## Si-site Co at the (011) twin boundary in NiSi (MnP structure type), 0.66 nm² per solute atom
RPBE results
remark: not checked against measurements
E_seg,min (from a substitutional site in bulk NiSi, negative if bound): 0.12 eV